With RPBE on r²SCAN geometries, we obtain for substitutional beryllium on an tantalum site in a-Ni50Ta50 (averaged over sites) (remark: not checked against measurements; a learned potential made the glass; only 2 sites gave a value; sites were chosen for an easy hop of the host's atom) a barrier to hop into a neighbouring Ta vacancy of 0.43 eV. With PBEsol on r²SCAN geometries, we obtain for substitutional gallium on an tantalum site in a-TaB2 (averaged over sites) (remark: not checked against measurements; a learned potential made the glass; sites were chosen for an easy hop of the host's atom) a barrier to hop into a neighbouring Ta vacancy of 0.28 eV. With r2SCAN, we obtain for Bi on Ta's site in amorphous TaB2 (mean over sites) (remark: not checked against measurements; a learned potential made the glass; other atoms move most in some hops; only 2 sites gave a value; sites were chosen for an easy hop of the host's atom) a barrier to hop into a neighbouring Ta vacancy of 1.04 eV. With RPBE on r²SCAN geometries, we obtain for substitutional boron on an tantalum site in a-Ru37Ta37N26 (averaged over sites) (remark: not checked against measurements; a learned potential made the glass; only 1 site gave a value; sites were chosen for an easy hop of the host's atom) a barrier to hop into a neighbouring Ta vacancy of 0.35 eV. Calculations on substitutional magnesium on an tantalum site in a-Ta39Al14N47 (averaged over sites) with RPBE on r²SCAN geometries (remark: not checked against measurements; a learned potential made the glass; other atoms move most in some hops; sites were chosen for an easy hop of the host's atom) yield a barrier to hop into a neighbouring Ta vacancy of 0.43 eV and an activation energy of the vacancy hop relative to Ta's own (barrier difference less binding) of -1.04 eV.